Calculated properties

According to optB88-vdW, Cu9AuAl2 (space group P-3m1, trigonal) (remark: doubtful: it includes the strain energy of another functional's geometry) has a mixing energy relative to AuCu3 and AlCu3 in the Pm-3m structure of 12.38 meV atom⁻¹.